First-principles data

- SiGe3N4O2 in P1: GGA-PBEsol mixing enthalpy with respect to Cmc21 Ge2N2O and Cmc21 Si2N2O 1.444 meV per atom
- SiGeN2O in Cc, monoclinic: r²SCAN (remark: doubtful: it includes the strain energy of another functional's geometry) mixing enthalpy with respect to Cmc21 Ge2N2O and Cmc21 Si2N2O 1.798 meV per atom
- Si3GeN4O2 in P1, triclinic: MACE-MPA-0 (machine-learned potential) mixing enthalpy with respect to Cmc21 Ge2N2O and Cmc21 Si2N2O 2.099 meV per atom